{"formula": "MnCl2(10-14) surface", "case": "reaction Mn* + Cl* + H2O(g) → Mn(OH)* + HCl(g) at a top Mn atom (originally bonded to 5 Cl), 1.58 nm² cell", "xc": "rev-vdW-DF2//r²SCAN+rVV10", "remark": "not checked against measurements", "ligand uptake energy (negative = exothermic) [eV]": 0.36}
{"formula": "a-InGaZnO4 surface at a coverage of 6.9 OH/nm²", "case": "band of the rock of CH3 bonded to C (mixed with the C-C stretch of CH3 bonded to C; the 3rd highest in wavenumber of 3 such; 2 modes per cell) at the reacting site before the step O-H* + O-SiH2(NHtBu)* → (O)2SiH2* + tBuNH2 (earlier: SiH2(NHtBu)2 binds at O-H and loses NHtBu as tBuNH2), 1.2 nm² cell", "xc": "rev-vdW-DF2", "remark": "such values missed their lab check in r2SCAN+rVV10; one small patch, and a learned potential made the glass", "intensity-weighted mean harmonic frequency [cm-1]": 913}
{"formula": "4H-SiC (P63mc) with Pb on 6.25% of the C sites (3.0×10²¹ cm⁻³)", "case": "periodic array of neutral dopants, site beside 4 Si (hexagonal), at the undoped r2SCAN lattice, a competing form, moved to the site beside 4 Si (quasi-cubic), site symmetry 3m", "xc": "r²SCAN", "remark": "not checked against measurements", "total-energy difference from the preferred dopant configuration with site point group 3m [eV]": 0.18, "average first-shell distance around lead [Å]": 2.363, "shortest nearest-neighbour bond length at the lead atom [Å]": 2.315, "longest Pb nearest-neighbor bond length [Å]": 2.379, "shift of Pb away from its nominal lattice site [Å]": 0.02}
{"formula": "silicon carbide", "sg": "P63mc, #186", "case": "P substituting for C at the Si-core basal-plane 90° Shockley partial, 4H polytype, Burgers vector 1/3⟨1-100⟩, line along ⟨11-20⟩, glide plane (0001), core structure: glide set, with the double-period reconstruction, one defect per 12.3 Å of line", "xc": "HSE06 on r²SCAN geometries", "remark": "not checked against measurements", "lowest-formation-energy charge state in the dislocation core, EF at midgap [e]": 1, "ground-state charge of the defect in bulk material away from the dislocation, EF at the middle of the band gap [e]": 1}
{"formula": "nitrided SiO2 on the polar faces of 4H-SiC", "case": "Si atom (bonded to 1 H at 1.46 Å, 2 O at 1.62 to 1.65 Å and 1 N at 1.72 Å; bonded to the added H; 1.8 Å into the amorphous SiO2 from the interface at the Si face (0001) of 4H-SiC) at an O vacancy with added H (charge 0; spin moment 1 μB; 1.6 Å into the amorphous SiO2 from the interface at the Si face (0001) of 4H-SiC) in a stack", "xc": "HSE06 ΔSCF", "remark": "atoms' shifts narrowly missed their lab check; one small model of the interface; the mean of any spin-split line; a lower structure may be missing; the frozen core made Si's shifts 12% too large in test molecules; includes this model's interface dipole", "Si 2p XPS chemical shift from the mean binding energy in the defect-free 4H-SiC interior [eV]": 1.25}
{"formula": "gallium nitride", "case": "Rh incorporated on the Ga sublattice, charge -1, spin 3/2, about C3v symmetry, nucleus: Ga with 4 N at 1.95 Å, 5.19 Å from the atom with the most spin", "xc": "r²SCAN on HSE06 geometries", "remark": "the isotropic part lacks core polarization; in a test radical the isotropic part was over 25% off the all-electron value", "isotropic hf interaction constant a of ⁶⁹Ga [MHz]": 7.22, "axial hyperfine coupling constant b of ⁶⁹Ga (with A∥ = a + 2b) [MHz]": 0.49}
{"formula": "oxygen vacancy in amorphous In–Nb–O (In:Nb = 5:1)", "case": "mean over sites", "xc": "HISS + transition-state theory with r²SCAN prefactors", "remark": "a learned potential made the glass; not checked against measurements; only 5 of 12 sites gave a value; in r2SCAN it would probably ionise first at most sites; a larger cell would probably lower r2SCAN's barrier at most sites", "log10 k_hop(100 °C) in s⁻¹, minimum-Em vacancy jump, vacancy charge 0": -12.3, "log10 k_hop(250 °C) in s⁻¹, minimum-Em vacancy jump, vacancy charge 0": -4.9, "log10 k_hop(400 °C) in s⁻¹, minimum-Em vacancy jump, vacancy charge 0": -0.8}
{"formula": "(0001) surface of β-Si3N4 with OH and NH coverages of 6.0 and 6.0 nm⁻²", "case": "C atom (in C8H25N4Ti; bonded to 3 H and N; one of 8 alike) of reacted Ti(NMe2)4 (turned into C8H25N4Ti (with H from the slab, on O)), coverage 0.67 per nm²", "xc": "r²SCAN on r²SCAN+rVV10 geometries", "remark": "the surface is metastable, as it has a lower form; other products may be lower", "atoms-in-molecules (AIM) charge on C in the ground state [e]": 0.39, "Bader atomic charge q(C) in the core-hole final state, hole charge counted [e]": -0.74, "core-hole-induced increase in the adsorbate's Bader electron count (overestimates CT)": 0.07, "range (max − min) of C 1s shifts over like atoms in the initial-state approximation [eV]": 0.79}
{"formula": "(OH + H)/GaAs(110) at full coverage (one OH atop each surface Ga, one H atop each surface As)", "case": "band of the O-H stretch of hydrogen-bonded OH bonded to Ga (one mode per cell) at the reacting site after the step O-H* + MoO2Cl2 → O-MoO2Cl* + HCl, 1.4 nm² cell", "xc": "r²SCAN+rVV10", "remark": "the product may have lower forms", "harmonic frequency [cm-1]": 3635, "harmonic band position after H → D exchange [cm-1]": 2648}
{"formula": "OH/H2O-terminated AlN(0001) (3:1, one adsorbate on each top Al atom)", "case": "Cl atom (in ClH2Si; bonded to Si; accepting 2 H bonds from O) of reacted SiH2Cl2 (split into ClH2Si (on O) and Cl (with no bond to the surface)), coverage 1.00 per nm²", "xc": "HSE06 ΔSCF on r²SCAN+rVV10 geometries", "remark": "not checked against measurements; the slab has an unscreened polarization field; the surface is metastable, as it has a lower form; other products may be lower", "ΔBE(Cl 2p3/2) vs. Cl bonded to Si in SiH2Cl2(g) [eV]": -2.11}
{"formula": "first intermediate in the aqueous cleavage of the Si-O bond of Si(OH)3-OAs(OH)2 (a cluster model of arsenic-doped oxide) by HF2⁻ with NH4⁺", "case": "3 further explicit waters, etchant at 1 mol/L, its parts already together, associative path; at this point: adduct", "xc": "B3LYP-D4/C-PCM", "length of the Si–O bond to the leaving group [Å]": 1.664, "Si–F bond distance (new bond) [Å]": 1.745, "angle subtended at the central atom by the added group and the leaving group [degrees]": 92}
{"formula": "a single Au adatom at an A step (with a square microfacet) of Zr(0001)", "xc": "GGA-PBEsol", "remark": "the same calculation in r2SCAN+rVV10 missed its lab check on metal adatoms", "adatom binding energy at the foot of the step, relative to the free atom (negative if bound) [eV]": -5.174}